Calculated properties

crystal & symmetry & system & theory & remark & transition level above valence band (-1/-2) [eV] & transition level below conduction band (-1/-2) [eV] & transition level above valence band (-2/-3) [eV] & transition level below conduction band (-2/-3) [eV] \\
\hline
ordered Hf$_{0.5}$Zr$_{0.5}$O$_{2}$ & Cmmm, #65 & Cu at the Hf position & HSE & less sure for a partly filled d or f shell; the host's gap may be too narrow; this method missed its lab check & 1.33 & 4.03 & 3.77 & 1.58 \\